Calculated properties

We ran DFT-r2SCAN on EuBaLiO3 [Cmcm, no. 63] and found that its mean Bader charge (Li) is 0.87 e, its mean Bader charge (Ba) is 1.53 e, its mean Bader charge (Eu) is 1.96 e and its mean Bader charge (O) is -1.45 e.
We ran DFT-r2SCAN on AlAgSbS4 [Imma, no. 74] and found that its mean Bader charge (Ag) is 0.46 e, its mean Bader charge (Al) is 2.35 e, its mean Bader charge (Sb) is 1.45 e and its mean Bader charge (S) is -1.07 e.
When C3H6CdO6 [C2/c] is calculated with r2SCAN+rVV10, the mean Bader charge (Cd) is 1.43 e, the mean Bader charge (H) is 0.45 e, the mean Bader charge (C) is 1.13 e and the mean Bader charge (O) is -1.26 e.
When SrPd6Si4 [P-6m2] is calculated with DFT-r2SCAN, the mean Bader charge (Sr) is 1.38 e, the mean Bader charge (Pd) is -0.52 e and the mean Bader charge (Si) is 0.43 e.